DFT results

a-InGaZnO4 at a low density of 4.75 g/cm³, Ga atom (bonded to 4 O; 3.71 Å from the defect) at an O vacancy holding one H (charge +1; as H on metal; the missing O was bonded to 2 In and 1 Zn; nearest metals In at 2.1 Å, Zn at 2.5 Å, In at 2.6 Å, Zn at 2.9 Å and Zn at 3.7 Å) by DFT-r2SCAN (remark: not checked against measurements; a learned potential made the glass; without the cell's charged background, about 0.2 eV higher per unit of positive charge; with the core hole its sign may differ) → ΔEB(Ga 1s, initial state) with respect to the pristine-film Ga average 0.56 eV, initial-state Ga 1s core-level shift (CLS) from the same atom's binding energy in the pristine structure 0.18 eV
Mn-doped m-Hf0.5Zr0.5O2 (P21/c), 9.38 cat% Mn, with 4.69% compensating O vacancies, no applied stress, one SQS realization with cell contents Zr15Hf14Mn3O61 by HSE06 on r²SCAN+rVV10 geometries (remark: not checked against measurements) → E − E_Pca2_1 -56.6 meV per formula unit
formation of TiCpCl2* and AlClI2* from TiCpCl3* and AlI2* on the Al-terminated γ-TiAl(110) slab by optB88-vdW//rev-vdW-DF2 (remark: the same calculation in rev-vdW-DF2 missed its lab check; the saddle is only one stage's, and another may be higher; DFT didn't follow the whole path; further bonds break past the saddle) → ETS − EIS, with the reactants adsorbed separately as the initial state 0.21 eV
α-cristobalite SiO2(101) with single silanols (one OH per surface Si) at 4.9 per nm², reaction O-Co(C5H5)* + H2O → O-Co(OH)* + CpH (co-reactant's ligand exchange; following O-H* + CoCp2 → O-Co(C5H5)* + CpH; the grafted Co is bonded to one O and one OH of the surface), surface cell area 1.63 nm² by transition-state theory on r²SCAN+rVV10 (remark: this method missed its lab check on barriers; a spin crossing wasn't calculated; its electronic state is in doubt; the products lie above the transition state; the reference surface isn't in its lowest form; the reference surface relaxed to a lower form) → log10 of the rate constant in s⁻¹ from the adsorbed state at 100 °C -0.3, log10 of the rate constant in s⁻¹ from the adsorbed state at 200 °C 2.6, log10 of the rate constant in s⁻¹ from the adsorbed state at 300 °C 4.4, log10 of the rate constant in s⁻¹ from the adsorbed state at 400 °C 5.8
amorphous HfO2 with 6.7 OH/nm², reaction C5H13O3Si* + H2 → C5H14O3Si + H* at a full inhibitor layer of trimethoxy(propyl)silane (bound by Si(nPr)(OMe)3 + H* → SiC5H13O2* + CH4O; 2.5 per nm²), 1.19 nm² slab cell, gas phase at 10 Pa by transition-state theory on r²SCAN+rVV10 (remark: this method missed its lab check on layers' densities and losses; a higher saddle may lie on the way; an approximate top, which may be no true saddle; an unconfirmed saddle; one patch of a glass that a learned potential made; the reference surface relaxed to a lower form; the saddle may be that of another motion; with estimated vibrations) → kB T² d ln k/dT for the reaction from the adsorbed state at 250 °C 1.66 eV, log10 of the frequency factor for reaction of the adsorbed molecule in s⁻¹ at 250 °C 9.7, lg(k/s⁻¹) for the reaction starting from the adsorbed state, 250 °C -6.3, lg(k_rev/s⁻¹), T = 250 °C 12.8, base-10 logarithm of the reactive sticking coefficient, 250 °C -20.5
Mo(110), with half a layer of O in threefold hollows (2×1), C atom (bonded to 3 C and Ru; one of 2 alike) of intact adsorbed tricarbonyl(2,3-dimethylbutadiene)ruthenium, coverage 0.89 per nm² by PBEsol ΔSCF on r²SCAN+rVV10 geometries (remark: not checked against measurements; at best metastable, as a reacted form is lower) → core-level C 1s binding-energy shift (relative to C bonded to 3 C and Ru in gaseous Ru(dmbd)(CO)3, after adding the adsorbate-free surface's work function) -1.18 eV
reaction CCHCCHO* + O* → CCHCCO* + OH* on the Ru(10-15) surface by RPBE//rev-vdW-DF2 (remark: a much lower path may exist) → ETS − EIS, with the reactants adsorbed separately as the initial state 2.09 eV
diamond cubic elemental silicon, tantalum at a substitutional site (Ta_Si), charge 0, 1 unpaired e⁻, defect conc. 1E20/cm³ by HSE06 (partly with r²SCAN force constants) + T-matrix and Boltzmann transport (remark: the same calculation in r2SCAN missed its lab check; leaves out scattering by the defect's spin or reorientation; rough, as its electronic state depends on the k-points) → lattice thermal conductivity (T = 300 K, boundary mean free path Λb = 20 nm) 12.5 W/mK, lattice thermal conductivity (T = 300 K, boundary mean free path Λb = 100 nm) 22.2 W/mK, lattice thermal conductivity (T = 300 K, boundary mean free path Λb = 1000 nm) 30.5 W/mK